Calculated properties

## C9H13NOS2 (P21/m)
r2SCAN+rVV10 results
mean electron mass: 10.00 electron masses

## monoclinic ordered Mg0.5Zn0.5VO3 (Cm)
r2SCAN+U results
mean electron mass: 6.60 electron masses

## triclinic MnPS4 (P-1)
r2SCAN+rVV10 results
mean electron mass: 0.83 electron masses

## triclinic C14H16N4O3 (P-1)
r2SCAN+rVV10 results
mean electron mass: 5.80 electron masses

## tetragonal GeMg2S4 (I-42m)
r2SCAN results
mean electron mass: 0.85 electron masses

## orthorhombic BaLu2O4 (Pnma)
r2SCAN results
mean electron mass: 0.60 electron masses

## BaSn5Te6 (C2/m)
r2SCAN+rVV10 results
mean electron mass: 0.17 electron masses

## C16H12N6Pd (P21/c)
r2SCAN+rVV10 results
mean electron mass: 2.20 electron masses

## monoclinic europium(II) thiocyanate (Eu(SCN)2) (C2/c)
r2SCAN results
mean electron mass: 2.00 electron masses

## triclinic MnO6Sc2V (P1)
r2SCAN+U results
mean electron mass: 21.00 electron masses

## Rb2VI4Br2 (C2/m)
r2SCAN+U+rVV10 results
mean electron mass: 4.50 electron masses

## orthorhombic BiDy3O7 (Cmcm)
r2SCAN results
mean electron mass: 0.67 electron masses